First-principles data

| Compound | Space group | Method | Result | lab value |
|---|---|---|---|---|
| cubic PtTi3 | Pm-3n | GGA-PBEsol | a-axis length 4.979 Å | a = 5.032 Å (A15) |
| orthorhombic ZnMgSr4N4 | Cmmm | r²SCAN | a-axis length 5.443 Å; lattice constant b 13.25 Å; c 5.438 Å; density ρ 4.200 g/cm^3; mean NN distance 2.168 Å; smallest interatomic separation 1.841 Å | - |